1. β-Si3N4 (P63/m), Al on Si's site, charge -1, atom: Si with 4 N at 1.69 to 1.75 Å, 2.9 Å from the defect: r²SCAN Bader charge of Si (ground state) 3.09 e, change in the Bader charge of Si (from the perfect crystal) 0.01 e
2. a-SiO2 with OH coverage of 4.1 nm⁻², Si atom (in C7H20NSi, which has no bond to the surface; bonded to 3 C and N) of reacted SiMe3(NEt2) (turned into C7H20NSi (with H from the slab, with no bond to the surface)), coverage 0.69 per nm²: r²SCAN on r²SCAN+rVV10 geometries (remark: one small patch, and a learned potential made the glass; the surface is metastable, as it has a lower form; other products may be lower) Bader charge of Si (ground state) 2.82 e, Bader charge of Si (with the core hole, counting its charge) 1.94 e, adsorbate's gain of Bader electrons with the core hole (which overstates the charge transfer) 0.05
3. Si(100)-(2×1), with one OH and one H on each dimer, and every OH on the same side of the row, surface Si atom (bonded to O and Si, and to 2 O of the adsorbate; 0.3 Å below the adsorbate-free surface's top heavy atom) beside reacted H2O2 (split into 2 × OH (on Si)), coverage 0.85 per nm²: r²SCAN on r²SCAN+rVV10 geometries (remark: other products may be lower) Bader charge of Si (ground state) 2.40 e, Bader charge of Si (with the core hole, counting its charge) 2.15 e